| compound | space group | functional | remark | result | experiment |
|---|---|---|---|---|---|
| CeI2Br6 | C2/c | HSE06 hybrid DFT | - | theoretical minimum direct band gap 1.17 eV; theoretical band gap with SOC 0.82 eV; theoretical direct gap E_g,dir with spin-orbit coupling included 0.82 eV | - |
| monoclinic NdTa3O9 | P21/m, #11 | r2SCAN meta-GGA | - | electron effective mass m_e* along the b direction 0.60 m_0; electron effective mass at 10° from [10−1] 0.98 m_0; conduction-band effective mass 23° off the bc-plane normal 2.4 m_0 | - |
| tetragonal LaNi4In6 | I-42m, #121 | r2SCAN meta-GGA | metallic, and in good metals electrons carry most of the heat | B/G 1.73; longitudinal speed of sound 4.51 km/s; shear wave velocity 2.58 km/s; average speed of sound 2.86 km/s; characteristic Debye temperature Θ 316 K; glass limit of κ_lat 0.74 W m⁻¹ K⁻¹ | - |
| hexagonal titanium nitride | P63/mmc, #194 | r2SCAN meta-GGA | - | intraband plasma frequency 5.59 eV; √⟨v_F²⟩ 5.26 ×10⁵ m/s; product of resistivity and mean free path 8.62 ×10⁻¹⁶ Ω m²; lowest plasma frequency ω_p 5.22 eV; ħω_p (max) 6.25 eV; resistivity × MFP along the best axis 7.13 ×10⁻¹⁶ Ω m² | TiN (Fm-3m): plasma energy = 7 eV |
| orthorhombic ZnIn2GaSn2 | Ibam, #72 | r2SCAN meta-GGA | - | Sn-5p N(E_F) per eV per Sn atom 0.45 | - |
| orthorhombic Sr2Pd2Cu | Immm, #71 | r2SCAN meta-GGA | - | ρλ product along the least favorable axis 25.7 ×10⁻¹⁶ Ω m² | - |
| BaAl(BO3)F2 | P63/m | r2SCAN meta-GGA | - | V_zz at the Ba nucleus -2.51 ×10²¹ V/m²; EFG asymmetry parameter η at the Ba site 0.00; Ba NQCC (absolute value) 14.3 MHz; frequency of the uppermost Ba NQR line 7.17 MHz; V_zz at the Al nucleus 1.55 ×10²¹ V/m²; EFG asymmetry parameter η at the Al site 0.00 | - |
| Cu2HfIn | Fm-3m | r2SCAN meta-GGA | - | stiffness coefficient c11 180 GPa; stiffness coefficient c12 115 GPa; stiffness coefficient c44 81.6 GPa | - |